Computed values

crystal & symmetry & case & theory & δ(Ru) relative to metallic Ru [mm/s] & quadrupolar coupling constant at the Ru nucleus [mm/s] & Vzz(Ru) [×10²¹ V/m²] & electric field gradient asymmetry η at the ruthenium nucleus \\
\hline
LiSnRuO4 & Imma & Mössbauer hyperfine parameters of 99Ru & r2SCAN meta-GGA & -0.58 & -1.05 & -13.5 & 0.97 \\
Y2RuGeSi & C2/m & Mössbauer hyperfine parameters of 99Ru & r2SCAN meta-GGA & -0.31 & 0.28 & 3.61 & 0.82 \\
MnFe2Ru & F-43m & Mössbauer hyperfine parameters of 99Ru & r2SCAN meta-GGA & 0.01 & 0.24 & 3.05 & 0.00 \\
SrRuAgP & P4/nmm & Mössbauer hyperfine parameters of 99Ru & r2SCAN meta-GGA & -0.38 & 0.48 & 6.19 & 0.00 \\
Ti2RuPd & P4/mmm & Mössbauer hyperfine parameters of 99Ru & r2SCAN meta-GGA & 0.07 & -0.28 & -3.68 & 0.00 \\
ZrRuIr2 & P4/mmm & Mössbauer hyperfine parameters of 99Ru & r2SCAN meta-GGA & -0.15 & 0.06 & 0.75 & 0.00 \\
RuI3Cl & Cmcm & Mössbauer hyperfine parameters of 99Ru & r2SCAN+rVV10 & -0.51 & 0.56 & 7.19 & 0.31 \\
Mn2RuZnN & P4/mmm & Mössbauer hyperfine parameters of 99Ru & r2SCAN meta-GGA & -0.54 & -0.30 & -3.92 & 0.00 \\